{"formula": "amorphous phase of In-Ga-Zn-O with 10:1:1 cation stoichiometry", "case": "In atom (bonded to 6 O at 2.09 to 2.40 Å) (the lower in coupling of 2 such), quenched sample no. 6, free of defects", "xc": "r2SCAN meta-GGA", "remark": "such values missed their lab check, which had only other elements; a learned potential made the glass", "indium-115 quadrupolar coupling C_Q [MHz]": -143, "quadrupole asymmetry parameter η": 0.57}
{"formula": "indium gallium oxide (amorphous, 2 In per 1 Ga)", "case": "O atom (bonded to 2 In and 2 Ga; 2.51 Å from the defect) at interstitial H (charge +1; as a hydroxyl; nearest metals Ga at 2.4 Å, Ga at 2.4 Å, Ga at 2.4 Å, In at 2.8 Å and In at 2.9 Å)", "xc": "HSE06 on r2SCAN geometries", "remark": "such values missed their lab check; a learned potential made the glass", "¹⁷O quadrupole coupling constant (C_Q) [MHz]": -1.99}
{"formula": "bulk crystalline MgO", "sg": "Fm-3m", "case": "etch reaction MgO(s) + 2 HCl(g) + N2H4(g) → MgCl2(N2H4)(g) + H2O(g)", "xc": "HSE06-D3(BJ)//r2SCAN+rVV10", "remark": "only r2SCAN+rVV10 has a lab check's verdict", "overall reaction energy, normalised to the number of atoms removed [eV]": 0.29}
{"formula": "reaction Ru(acac)3(g) + 2 CH3OH(g) → Ru(s) + Hacac(g) + 9/2 CH3CHO(g) + 3/2 CH2CO(g)", "case": "Hacac: acetylacetone (enol), acac: acetylacetonate", "xc": "ωB97M(2) with measured sublimation enthalpies", "remark": "the same calculation in ωB97M-V missed its lab check", "reaction enthalpy ΔH at T = 298 K [eV]": 2.79}
{"formula": "alpha-tellurium dioxide", "case": "Pt_Te defect, under the most favourable growth conditions for the dopant, Δμ_Pt = 0 eV and Δμ_Te = -0.97 eV relative to the elemental phases", "xc": "r2SCAN with HSE06 band edges", "remark": "not converged with the cell's size; not checked against measurements", "defect formation energy of the -4 charge state for EF at the valence band edge [eV]": 12.91}
{"formula": "Ti(OH)3-NHTi(OH)3 + HBr reaction in water (Ti–N cleavage, cluster model of an oxidized Ti nitride surface)", "case": "3 extra explicit H2O, [preassociated etchant] = 1 M, via initial coordination of the entering group to the metal", "xc": "r2SCAN-D4/SMD//B3LYP-D4", "remark": "this method missed its lab check; rough, as its top isn't a saddle; the metal has fewer neighbors than in many solids, so may react far more easily than its film; the metal may hold too few waters; ωB97M-V's barriers on metals are below measured ones; forms with a further bridge, which can be much lower, were left out", "Gibbs energy of activation at 25 °C taken as the largest increase from the reactants or any preceding minimum [kJ mol⁻¹]": 28.6, "log₁₀(k_TST/s⁻¹) per bond (25 °C, [preassociated etchant] = 1 M)": 7.8}
{"formula": "α-quartz silica", "case": "Zr_Si-Hf_Si complex, charge +1, spin 1/2, about C1 symmetry, nucleus: Hf with 4 O at 1.90 to 2.08 Å, part of the defect, 2.08 Å from the atom with the most spin", "xc": "DD-PBE0 on HSE06 geometries", "Voronoi atomic spin population ρ [electrons]": -0.002}
{"formula": "Si(CH3)2 adsorbed on Al/Cu-terminated θ-CuAl2(101)", "xc": "RPBE//rev-vdW-DF2", "remark": "the same calculation in rev-vdW-DF2 missed its lab check", "E_form (ref. CH4(g), SiH4(g), H2(g)) [eV]": 0.98}
{"formula": "the reaction Co(acac)2(g) + 6 HCOOH(g) → Co(s) + 16 CO(g) + 13 H2(g)", "case": "acac: acetylacetonate", "xc": "rev-vdW-DF2", "remark": "this method missed its lab check, putting depositions too far uphill", "E_elec(products) − E_elec(reactants) [eV]": 20.84, "Gibbs free energy of reaction at 200 °C and 1 bar partial pressure of each gas [eV]": 2.65, "Gibbs free energy of reaction at 300 °C and 1 bar partial pressure of each gas [eV]": -0.41, "Gibbs free energy of reaction at 400 °C and 1 bar partial pressure of each gas [eV]": -3.49}
{"formula": "WN (tungsten mononitride)", "sg": "No. 221", "case": "added Cd atom, W-site kick-out, with the displaced W kept in the cell", "xc": "r2SCAN meta-GGA", "QTAIM atomic charge q(Cd) [e]": 0.85, "Cd site moment, m(Cd) [μB]": 0, "defect relaxation volume [Å3]": 13.3, "nearest Cd–N separation [Å]": 2.16}
{"formula": "indium zinc oxide (amorphous, 1 In per 1 Zn)", "case": "O atom (bonded to 3 In and 1 Zn; 2.92 Å from the defect) at an O vacancy holding two H (charge +2; as one H on metal and a hydroxyl; the missing O was bonded to 2 In and 2 Zn; nearest metals Zn at 1.9 Å, In at 2.1 Å, Zn at 2.6 Å, In at 3.0 Å and In at 3.6 Å)", "xc": "LAK on r2SCAN geometries", "remark": "such values missed their lab check; a learned potential made the glass", "¹⁷O quadrupole coupling constant (C_Q) [MHz]": -3.28}
{"formula": "bilayer of H-WSeTe (Te-W-Se from the bottom) on H-WSeTe (Se-W-Te from the bottom) in AbA BaB stacking", "case": "site order: bottom to top, uppercase = anion", "xc": "optB86b-vdW", "remark": "not checked against measurements", "E_VBM − E_vac (top side) [eV]": -5.375, "conduction-band minimum (CBM) measured from the upper-surface vacuum level [eV]": -4.239}
{"formula": "single C adatom on uncoated InP(110)", "xc": "r2SCAN+rVV10", "remark": "the adatom is only metastable, as it can enter the surface; a lower site may have been missed; the adatom is metastable, as it's lower once it enters or rearranges the surface", "nearest-neighbour distance to P at the preferred adsorption site [Å]": 1.69, "had at the global-minimum site (zero at the clean surface's outermost atom) [Å]": 0.12, "QTAIM (Bader) charge at the minimum-energy site [e]": -1.53, "absolute value of the Hirshfeld-projected spin moment on the adatom, most stable site [μB]": 0.00}
{"formula": "β-Si3N4(10-10) (NH2: 4.5 nm⁻², NH: 4.5 nm⁻²)", "case": "band of the bend of NH bonded to two Si (2 modes per cell) at the reacting site before the step N-H* + Hf(NMe2)4 → N-Hf(NMe2)3* + HNMe2, cell covering 1.3 square nanometres", "xc": "rev-vdW-DF2", "remark": "not checked against measurements", "IIR per cell (E ⊥ surface) [km/mol]": 0.7}
{"formula": "polar orthorhombic (Pca21) Hf0.5Zr0.5O2 with Ce on 12.5% of the cation sites", "case": "clamped to the polar phase's (001) plane at -2% biaxial strain, in its own lowest orientation, one quasi-random Hf14Zr14Ce4O64 cell", "xc": "r2SCAN+rVV10", "remark": "not checked against measurements", "shortest pseudocubic lattice parameter [Å]": 4.991, "intermediate pseudocubic lattice parameter [Å]": 5.183, "pseudocubic long-axis length [Å]": 5.313}
{"formula": "monoclinic hafnium oxide", "sg": "No. 14", "case": "Lu_Hf defect, charge 0, spin 1/2, about C1 symmetry, nucleus: O with 2 Hf at 2.11 to 2.21 Å and 1 Lu at 2.25 Å, with the most spin", "xc": "HSE06 hybrid DFT", "remark": "a lower, rearranged state exists", "¹⁷O principal hyperfine coupling constant (smallest in magnitude) [MHz]": 75.2, "¹⁷O principal hyperfine coupling constant (middle by magnitude) [MHz]": 76.1, "oxygen-17 hyperfine interaction tensor eigenvalue farthest from zero [MHz]": -282, "A_iso^core(¹⁷O) [MHz]": 101}
{"formula": "(110) surface of molybdenum, initially bare, with 7.2 nitrogen atoms added per square nanometer", "case": "recoil ejection of N from the surface, outermost N atom with 3 N-Mo bonds to the surface, recoil along the outward surface normal, 0.84 nm² cell, 0 K", "xc": "PBEsol on r2SCAN geometries", "remark": "the same calculation in r2SCAN missed its lab check on differences between elements' cohesive energies", "ΔE for removal of neutral N to infinity (all atoms frozen) [eV]": 7.19}
{"formula": "tin-doped HfO2, antipolar orthorhombic phase (Pbca), dopant concentration 6.25% of cation sites", "case": "coherent with the (111) plane of the polar phase at +2% biaxial strain, in its own most stable orientation, one SQS supercell (Hf30Sn2O64)", "xc": "HSE06 on r2SCAN+rVV10 geometries", "remark": "not checked against measurements", "computed energy gap (counting any defect levels) [eV]": 5.39}
{"formula": "the reaction Si2Cl6* → 2 SiCl3* on Ni-terminated δ-Ni2Si(100) (axes b < a < c) precovered with 13.4 Si per nm²", "case": "1.05 nm² cell", "xc": "harmonic transition-state theory on rev-vdW-DF2", "remark": "this method missed its lab check on clean surfaces' barriers; a lower path, on which other bonds change too, may exist; only an estimate, as no saddle converged", "log10 of the forward rate coefficient in s⁻¹ at 200 °C": 5.0, "log10 of the forward rate coefficient in s⁻¹ at 300 °C": 6.3, "log10 of the forward rate coefficient in s⁻¹ at 400 °C": 7.3, "log10 of the reaction probability per incident gas molecule at 300 °C": -5.9}
{"formula": "BAs (boron arsenide)", "sg": "No. 216", "case": "biaxial tension, εxx = εyy, σzz = 0, z ⊥ (111)", "xc": "r2SCAN meta-GGA", "interatomic distance of the most elongated B-As neighbor pair at 0% applied biaxial strain [Å]": 2.072, "interatomic distance of the most elongated B-As neighbor pair at 0.8% applied biaxial strain [Å]": 2.085, "interatomic distance of the most elongated B-As neighbor pair at 2% applied biaxial strain [Å]": 2.105, "interatomic distance of the most elongated B-As neighbor pair at 4% applied biaxial strain [Å]": 2.139, "interatomic distance of the most elongated B-As neighbor pair at 6% applied biaxial strain [Å]": 2.174, "interatomic distance of the most elongated B-As neighbor pair at 8% applied biaxial strain [Å]": 2.209}
{"formula": "single-layer SiS with the SnS-type structure", "case": "in a form that is relaxed from a start with the two planes slid opposite ways, and the metals close together between the chalcogens, on the polar form's lattice", "xc": "r2SCAN+rVV10", "remark": "not checked against measurements; the gap closes away from the polar form, so it's sensitive to the k-mesh; the gap closes, so it's sensitive to the k-mesh", "energy relative to the polar phase [meV per 4-atom cell]": -427.31}
{"formula": "hydrogen-terminated silicon (110) with one Si-H bond per top-layer atom", "case": "etch step (*Si)(*SiH)2Si(NH2) + H2O(g) → (*Si)(*SiH)Si(NH2)(OH) + *SiH2 (H2O breaking the Si-Si chain bond), computational cell spanning 1.25 nm² in the surface plane", "xc": "RPBE//r2SCAN+rVV10", "remark": "r2SCAN+rVV10 missed its lab check on barriers", "intrinsic activation barrier (referenced to the adsorbed reactants) [eV]": 2.40, "ΔETS vs. isolated reactants [eV]": 2.30, "reverse barrier height [eV]": 1.25}
{"formula": "MgZnSe2", "sg": "No. 115", "case": "B_Se defect, ordered alloy", "xc": "r2SCAN+rVV10", "remark": "this charge state isn't settled", "Q_Bader(B), q = +3 [e]": -0.20, "Q_Bader(B), q = 0 [e]": -0.89, "Q_Bader(B), q = -1 [e]": -1.25, "Q_Bader(B), q = -2 [e]": -1.51}
{"formula": "the reaction Ir(hfac)(CO)2* → Ir(CF3C(O)CC(CF3)O)(CO)2* + H* on Ir(111) precovered with 15.5 Zn per nm²", "case": "1.61 nm² cell, hfac: hexafluoroacetylacetonate", "xc": "optB88-vdW//rev-vdW-DF2", "remark": "the same calculation in rev-vdW-DF2 missed its lab check on clean surfaces' barriers; it binds differently on the clean surface", "difference in gas-referenced transition-state energy between the covered and clean surfaces (covered − clean) [eV]": 2.68}
{"formula": "Mo2C", "sg": "Pbcn", "case": "dissolved Na, rich limits set by the pure elements or spontaneous vacancies, ignoring other compounds", "xc": "optB86b-vdW on r2SCAN geometries", "remark": "not checked against measurements", "Q_int (equilibrium, Mo-rich, from the most stable site) [eV]": 4.63, "Q_int (equilibrium, C-rich, from the most stable site) [eV]": 4.91}
{"formula": "the reaction TiCpCl3* → TiCl3* + (Cp)* on Al-terminated γ-TiAl(110) precovered with 6.6 H per nm²", "case": "1.37 nm² cell", "xc": "RPBE//rev-vdW-DF2", "remark": "counts from the reactant's rearranged layer; the top may be too high, as its layer is in a higher form than the reactant's; DFT didn't follow the whole path; it binds differently on the clean surface; the clean surface's value is doubtful", "difference in gas-referenced transition-state energy between the covered and clean surfaces (covered − clean) [eV]": -0.79}
{"formula": "the reaction Hf(NH3)CpCl* → HfCpCl* + NH3* on Hf/N-terminated HfN(100)", "xc": "rev-vdW-DF2", "dTS(Hf-N), breaking bond [Å]": 2.51, "imaginary frequency of the transition state (magnitude, rigid slab) [1/cm]": 72, "q_Bader(ads) at the TS [e]": -0.19, "ZPE correction to the forward barrier [eV]": -0.04}
{"formula": "monoclinic zirconia", "sg": "No. 14", "case": "H_i-Ta_Zr complex, charge +1, spin 1/2, about C1 symmetry, nucleus: Ta with 7 O at 2.06 to 2.20 Å and 1 H at 2.36 Å, part of the defect and with the most spin", "xc": "DD-PBE0 on HSE06 geometries", "remark": "transition-metal guests' couplings missed their lab check; this charge is never the stable one; the orbital term is left out, and may be large; the isotropic part lacks core polarization", "¹⁸¹Ta anisotropic hyperfine parameter b (A∥ = a + 2b) [MHz]": -65.6}
{"formula": "amorphous In-Ga-Zn oxide (In:Ga:Zn = 1:4:1)", "case": "In atom (neighbours O at 2.06, 2.12 and 2.28 Å; nearest metal Ga at 2.80 Å; 1.72 Å from the defect) at an O vacancy with one H 3.0 Å away (charge 0; as a hydroxyl; the missing O was bonded to 1 In and 2 Ga; the metals nearest to the vacant site are Ga at 1.4 Å, In at 1.7 Å, Ga at 1.7 Å, Ga at 3.3 Å and Ga at 3.4 Å)", "xc": "r2SCAN meta-GGA", "remark": "a learned potential made the glass; it may ionize in a larger cell", "s-like net spin within the atom's PAW radius [electrons]": 0.115, "p contribution to the atom's net spin in its projector augmented-wave (PAW) sphere [electrons]": 0.039, "local d spin magnetization in the PAW sphere [electrons]": -0.001}
{"formula": "ZnS (zinc sulfide)", "sg": "No. 216", "case": "Zn-site Al at the (111) ISF, q = +1", "xc": "PBEsol on r2SCAN geometries", "remark": "not checked against measurements", "dopant segregation energy at the site closest to the fault plane, taken from the side of the polar fault with the lower dopant energy, negative values meaning segregation is favored [eV]": 0.001, "dopant segregation energy at the most favorable site near the fault, taken from the side of the polar fault with the lower dopant energy, negative values meaning segregation is favored [eV]": -0.011}
{"formula": "CuAu-I ordered InGaAs2", "case": "Pd_Ga defect, ordered alloy, lowest-energy configuration for each charge state", "xc": "HSE06 hybrid DFT", "remark": "the spin is unsure; not checked against measurements", "P_min (q = +1, EF at VBM), lowest principal value of the elastic dipole tensor Pij (P > 0 for expansion) [eV]": -6.1, "P2 (principal elastic dipole components ordered P1 ≤ P2 ≤ P3, positive = expansive), q = +1, EF = E_VBM [eV]": -4.8, "highest elastic dipole principal value for the defect with charge +1, Fermi level at the top of the valence band (expansion positive) [eV]": 7.9}
{"formula": "amorphous phase of ZnSnO3", "case": "reaction Zn-O + HCl → Zn-Cl + H-O of one molecule with one Zn-O bond, for one 1.93 Å bond taken as typical, with O (coordinated to 3 Zn and 1 Sn, at 110°, 119° and 126° to the bond) displaced from the attacked Zn (4-fold coordinated by O)", "xc": "r2SCAN+rVV10", "remark": "this method missed its lab check on reaction energies; a learned potential made the glass; other bonds change too; the search is unsure in glasses with a metal; the molecule falls apart with no barrier; the attacked bond doesn't fully break; the energy may include a settling of the glass", "reaction free energy (25 °C, 1 bar of each gas) [eV]": 0.92, "reaction free energy (400 °C, 1 bar of each gas) [eV]": 1.55, "reaction free energy (900 °C, 1 bar of each gas) [eV]": 2.38}